Formula & Symmetry & Case & Method & Remark & Classical hole capture barrier at charge +1 from the configuration coordinate diagram [eV] & Marcus barrier for hole capture in charge state +1 [eV] \\
\hline
HfO4Si & I4_1/amd, #141 & N-for-O substitution (N_O), spin-polarized, total moment 1 μB at charge state +2 and 0 μB at charge state +1, not the lowest-energy structure but a metastable one at charge state +1 & HISS & one charge is never the lowest (negative U); the same atoms are lower as another defect; such barriers missed their lab check, and real ones can be far lower & 0.10 & 0.09 \\